crystal  system  functional  remark  E_B(Rh 3d5/2) (E_F = 0, calibrated to one experimental line) [eV]  Rh 3d5/2 CLS relative to the substrate component [eV]  Rh 3d5/2 initial-state shift vs. the substrate line [eV]  ΔBE_final(Rh 3d5/2) vs. substrate peak [eV]
pristine rhodium (111) substrate  surface Rh atom (bonded to 9 Rh, and to Ti of the adsorbate; level with the adsorbate-free surface's top heavy atom) beside intact adsorbed TiF4, at a coverage of 1.01/nm²  r2SCAN ΔSCF on r2SCAN+rVV10 geometries  its lab check passed, but had no case like this  306.98  -0.24  -0.54  0.30